DFT results

With vdW-DF-cx, we obtain for CdInGa4 intermetallic (I-4m2, No. 119) (remark: doubtful: the cell and its end members may not have kept one structure) a ΔE_mix vs. Fd-3m InGa2 and Fd-3m CdGa2 of 2.534 meV/atom.